adsorbate-free GaSb(110), etch step (*F)(*SbH)GaF2 → the surface without it + GaF3(g) (GaF3 leaving; once the site has reacted with 3 HF), surface area of 1.58 nm² per cell by r2SCAN+rVV10 → zero-point vibrational energy correction to the reaction energy, final state the separated products -0.03 eV
Tl-doped 3C-SiC (F-43m) with 6.25% of the C sites substituted (3.0×10²¹ cm⁻³), neutral dopants in a periodic supercell, undoped r2SCAN lattice parameters, without SOC by LAK on r2SCAN geometries (remark: not checked against measurements; its carriers are neither clearly free nor bound; the valence band edge is ill-defined) → theoretical mean energy of the majority-spin Tl p level in the gap above the valence band edge 1.38 eV, theoretical majority-spin Tl p gap-level bottom above the VBM 0.91 eV, theoretical top of the majority-spin-channel Tl p defect band in the gap, referenced to the VBM 1.85 eV, occupation of the in-gap majority-spin Tl p state 100 %, Tl site projection of the spin-majority Tl p-derived gap state 31 %
reaction C6H6* → cyclo[CCHCHCHCHCH]* + H* on Si-terminated Mo3Si(110) precovered with 17.7 Si per nm², in-plane cell area 1.35 nm² by rev-vdW-DF2 (remark: not checked against measurements; the surface itself rearranges; the layer rearranges into a lower form than its reference; the search may have missed a lower arrangement of the layer) → reaction energy with each species adsorbed separately -0.09 eV
rock salt-type AlN:In,Gd (16.7% In, 16.7% Gd, relative to all cations), zero stress, one Al32In8Gd8N48 special quasirandom structure (SQS) by r2SCAN+rVV10 (remark: this method missed its lab check) → ΔE relative to wurtzite 412.9 meV per formula unit
an O vacancy near the interface of amorphous Al2O3 on SnO(001), 6.1 Å into the amorphous Al2O3 from interface 2, at a site bonded to 3 Al by r2SCAN+rVV10 (remark: one site in one model; shallow levels aren't counted; a lower structure may be missing) → charge state stable throughout the band gap of SnO 2 e
amorphous indium zinc oxide with an atomic In:Zn ratio of 2:1, Zn atom (bonded to 5 O; 3.89 Å from the defect) at an O vacancy holding two H (charge +2; as one H on metal and a hydroxyl; the missing O was bonded to 4 In; nearest metals In at 1.9 Å, In at 2.0 Å, In at 2.4 Å, In at 2.6 Å and In at 3.3 Å) by r2SCAN (remark: not checked against measurements; a learned potential made the glass; includes a lasting rearrangement of the glass; without the cell's charged background, about 0.2 eV higher per unit of positive charge; with the core hole its sign may differ) → initial-state ΔBE(Zn 1s) vs. the Zn mean in the defect-free film 0.07 eV, change in the atom's initial-state Zn 1s binding energy on introducing the defect 0.25 eV
copper adatom on niobium (100) by RPBE (remark: the same calculation in r2SCAN+rVV10 missed its lab check on metal adatoms) → adsorption energy referenced to the isolated gas-phase atom (negative if bound) -3.083 eV
disilicon dinitride oxide, O primary knock-on atom (PKA), sinoite structure, axes c < b < a, PKA bonded to 2 Si, 200-atom supercell, 0 K, recoil about 3° off [010] and 74° from the nearest bond direction, impact parameter 1.6 Å to the Si atom 0.4 Å ahead, single trajectory at 18.8 eV PKA energy by r2SCAN molecular dynamics → recoil atom kinetic energy after 312.31 fs 0.29 eV
titanium trialuminide (space group I4/mmm, #139), vacancy-mediated Cr diffusion, from substitutional Cr on the Al sublattice plus an Al vacancy, the most stable pair having Cr on an Ti site by optB86b-vdW on r2SCAN geometries (remark: the same calculation in r2SCAN missed its lab check; an upper bound) → activation energy of diffusion at a fixed vacancy concentration 0.64 eV
bare InP (110) substrate, surface P atom (bonded to In, and to F and Cl of the adsorbate; 1.8 Å above the adsorbate-free surface's top heavy atom) beside reacted ClF3 (split into Cl (on In and P), 2 × F (on In) and F (on P)), adsorbate coverage of 0.68 per nm² by r2SCAN on r2SCAN+rVV10 geometries (remark: other products may be lower) → ground-state q_Bader(P) 1.01 e
a single Na adatom on TiN(111), with a full layer of O in the places of the next N by transition-state theory on r2SCAN+rVV10 (remark: this method missed its lab check on barriers; an idealized termination) → hop frequency per pathway in the easiest direction at 25 °C 1e+10 s⁻¹, hop frequency per pathway in the easiest direction at 100 °C 3.4e+10 s⁻¹, hop frequency per pathway in the easiest direction at 250 °C 1.3e+11 s⁻¹
bare β-Si3N4(10-10), C atom (bonded to 3 H and C) of intact adsorbed acetic acid, coverage 0.76 per nm² by r2SCAN ΔSCF on r2SCAN+rVV10 geometries (remark: its lab check passed, but had no case like this; at best metastable, as a reacted form is lower; a bond of the surface opens) → C 1s core ionization energy (relative to the vacuum level of the surface with no adsorbate, calibrated using one experimental peak) 289.93 eV